| Compound | Symmetry | Functional | Bulk resistivity at room temperature [μΩ cm] |
|---|---|---|---|
| tetragonal LaCuGe2Si | I4mm | r2SCAN | 19 |